ωB97M-V/SMD//B3LYP-D4 gives Si-H scission in Si(CH3)3-H, a cluster model of hydrogen-rich SiC or SiCO, by HF2⁻ in water (reactants plus 3 explicit H2O, etchant conc. 1 M, direct non-adduct route) (remark: this method missed its lab check) an electronic energy of the entrance-channel complex relative to the separated-reactant asymptote of -22.0 kJ mol⁻¹, an electronic energy of the transition state relative to the separated reactants (Si-F forms, Si-H breaks and H transfer) of 53.8 kJ/mol and an electronic energy of the post-reaction complex with respect to the separated reactants of -85.2 kJ mol⁻¹.
DFT-HSE06 predicts that a Mn-on-Ti substitution (Mn_Ti) in tetragonal perovskite BaO3Ti (remark: the perfect host is probably unstable at 0 K) has a nearest-neighbour Mn–O distance, charge state -2 of 2.13 Å, a Δr(Mn) from the lattice site, q = -2 of 0.06 Å, a nearest-neighbour Mn–O distance, charge state -3 of 2.12 Å and a Δr(Mn) from the lattice site, q = -3 of 0.06 Å.
r2SCAN molecular dynamics predicts that the recoil ejection of NH3 from the surface of AlN(0001), with NH2 on three in four of the top Al atoms and NH3 on the rest (kick along the outward normal to the group NH3 as a whole, which has 1 N-Al bond to the surface and whose N lies 0.61 Å below the highest atom, 1.00 nm² cell at 0 K, one trajectory after a recoil of 2.618 eV) (remark: may be off, as the trajectory didn't conserve energy well) has a magnetisation integrated within the NH3 group's atomic spheres at t = 154.3 fs of 0.00 μB.
CCSD(T)//ωB97X-D3(BJ) predicts that the gas-phase dissociative ionization e⁻ + SbMe2(SMe) → SbMe2 + SMe⁺ (rearranged) + 2 e⁻ (remark: not checked against measurements) has a reaction threshold energy from thermochemistry at 0 K of 10.42 eV.